DFT results

lone gold adatom on otherwise adsorbate-free β-Si3N4(0001), unreacted with the surface / PBEsol (remark: the same calculation in r2SCAN+rVV10 missed its lab check; the surface is metastable, as it has a lower form) / E_bind vs. free atom (> 0 if bound) 2.68 eV
β-Ga2O3 in C2/m, interstitial C, net spin 1 μB at charge +3 and 0 μB at charge +2, in a metastable form at charge +3 / DD-r²SCAN (remark: one charge is never the lowest (negative U); the host also self-traps holes; such values missed their lab check) / E_abs for hole photoemission to the valence band from q = +3 (vertical) 4.18 eV
electron-attachment-induced cleavage of vapor-phase PdI2 into neutral PdI and the atomic iodine anion / r²SCAN-D4//ωB97X-D3(BJ) (remark: not checked against measurements) / reaction threshold energy from thermochemistry at 0 K -1.15 eV
hydroxyl-covered monoclinic HfO2(-111) with OH densities of 2.3 nm⁻² (terminal) and 2.3 nm⁻² (bridging), surface Hf atom (bonded to 6 O, and to O of the adsorbate; 1.5 Å below the adsorbate-free surface's top heavy atom; one of 2 alike) beside the adsorbed product of the step O-H* + Hf(OtBu)4 → O-Hf(OtBu)3* + tBuOH, adsorbed at an areal density of 0.76/nm² / r²SCAN ΔSCF on r²SCAN+rVV10 geometries (remark: its lab check passed, but had no case like this; its calibration, in a metal, may not carry over; the product may have lower forms; less sure for a transition metal in a compound) / Hf 4f7/2 XPS peak position on a binding-energy scale zeroed at the adsorbate-free surface's vacuum level and calibrated with one measured line 21.54 eV